DFT results

DFT-PBE predicts that Zn3CuO4 (P3m1) has an electronic DOS in a window of about ±0.2 eV centered on the Fermi energy of 0.422 states/eV per atom, a spin polarization near the Fermi level of -38.04 % and a maximum local spin moment of 0.250 μ_B.